[rev-vdW-DF2] formation of 2 OH* from H2O* and O* on the Mo(111) facet: O-H distance in the transition state (breaking bond) = 1.13 Å, H-O distance in the transition state (forming bond) = 1.32 Å, magnitude of the transition state's imaginary frequency (rigid slab) = 314 cm-1, net Bader charge on the adsorbate in the transition state = -1.12 e
[r2SCAN with a full core hole] glassy InGaZnO4, O atom (of a hydroxyl; neighbours Ga at 1.87 Å (which has 4 O), In at 2.21 Å (6 O); H at 0.991 Å; 0.99 Å from the defect) at interstitial H (charge +1; as a hydroxyl; nearest metals Ga at 2.4 Å, Ga at 2.5 Å, In at 2.5 Å, In at 2.6 Å and Zn at 3.3 Å), 1 eV line broadening, absolute energy scale set by the measured peak of ZnO (remark: such values missed their lab check; a learned potential made the glass): onset of the O K-edge absorption (where the cross-section reaches 0.25 Mb) = 533.56 eV, centroid of the O K-edge absorption (over 528 to 548 eV) = 539.50 eV, peak energy of the O K-edge absorption (1st of 2 peaks) = 536.6 eV, peak energy of the O K-edge absorption (2nd of 2 peaks) = 539.1 eV
[ωB97X-D3(BJ)] gaseous SiCl3(Me-amd), name: trichloro(N,N'-dimethylacetamidinato)silane: smallest Cl-Si-N angle = 91 degrees, largest Cl-Si-N angle = 165 degrees, N-Si-N angle = 68 degrees
[r2SCAN+rVV10] amorphous Si3N4 with 4.3×10¹⁴ cm⁻² NH2 and 4.3×10¹⁴ cm⁻² NH, tris(dimethylamino)silane adsorbed, A = 1.16 nm² per cell (remark: one patch of a glass that a learned potential made; the reference surface relaxed to a lower form; the slab has a lower form): shortest distance from the molecule's N to the surface's H = 2.37 Å, net Bader charge of the adsorbed molecule = -0.01 e
[ωB97M-V//ωB97X-D3(BJ)] the gas-phase dissociation n-C4F9⁺ → CF3CF2CF2CF⁺ (rearranged) + F, parent molecule: nonafluorobutyl radical (remark: not checked against measurements): dissociation energy at 0 K = 5.31 eV
[PBEsol on r2SCAN geometries] rearranged form of amorphous SiO2 with F, one impact of a neutral 5 eV F atom, incident along the normal, aimed at a point 0.1 Å from the highest Si atom, on a line that passes 0.89 Å from F 0.8 Å above the top and 0.10 Å from Si 0.4 Å below the top, slab at 0 K, at the moment of the greatest force on the projectile (remark: not checked against measurements; one trajectory, not a mean; a learned potential made the glass): potential energy (relative to the slab at rest and the projectile far away) = 1.24 eV
[r2SCAN+rVV10] freestanding (100)-oriented tetragonal ZrO2 (P42/nmc) thin film with a thickness of 3 cation layers, pristine surface, indexed using lattice parameters 3.6, 3.6 and 5.2 Å (remark: not checked against measurements; the film left that phase as it relaxed, and what it became depends on the search): excess energy per surface area (mean of both faces, relative to the crystal) = 1.603 J/m², energy relative to the bulk monoclinic (P21/c) phase = 1308.5 meV per cation, magnitude of the difference between its faces' vacuum levels = 0.09 eV
[r2SCAN + a Boltzmann size-effect model] ε-Cu3Sn [Pmmn], (111)-oriented top face, current direction [10-1], single-crystalline, specularity p = 0, a axis shorter than b (remark: not checked against measurements; its bulk resistivity comes from a calculation that missed its lab check): thin-film resistivity at 295 K (5 nm thick) = 15.8 μΩ cm, thin-film resistivity at 295 K (10 nm thick) = 11.3 μΩ cm, thin-film resistivity at 295 K (20 nm thick) = 8.75 μΩ cm